Computed values

| Compound | Space group | System | Method | Bulk modulus B0 [GPa] |
|---|---|---|---|---|
| ZrWO5 | C2 | chemically ordered, C2 | MACE-MPA-0 (machine-learned potential) | 171 |
| Ta3CP2 | R32 | - | PBEsol | 234 |